When an O atom (in C7H12NOZr; bonded to H and Zr; accepting an H bond from O, donating an H bond to O) of the adsorbed product of the step O-Zr(C5H5)(NMe2)2* + H2O → O-Zr(C5H5)(NMe2)(OH)* + HNMe2 (earlier: ZrCp(NMe2)3 binds at O-H and loses NMe2 as HNMe2) on low-cristobalite SiO2 (101) facet terminated by single silanols at 4.9/nm² (coverage 0.61 per nm²) is calculated with PBEsol ΔSCF on r2SCAN+rVV10 geometries (remark: not checked against measurements; the product may have lower forms), the O 1s core-level shift with respect to O bound to 2 H atoms in gaseous H2O is -2.74 eV.